When a neutral Bi atom on Si's site in hydrogen-terminated Si(111) surface (1.15 nm² slab cell) is calculated with HSE06-D3(BJ)//r²SCAN+rVV10 (remark: r2SCAN+rVV10 missed its lab check), the segregation energy from the eighth atomic layer to the top atomic layer (negative if favourable) is 0.60 eV, the segregation energy from the eighth atomic layer to the second atomic layer (negative if favourable) is 0.17 eV, the segregation energy from the eighth atomic layer to the third atomic layer (negative if favourable) is 0.02 eV, the segregation energy from the eighth atomic layer to the fourth atomic layer (negative if favourable) is 0.01 eV and the segregation energy from the eighth atomic layer to the top atomic layer, with that site's H gone to the gas as ½ H2 (negative if favourable) is -1.28 eV.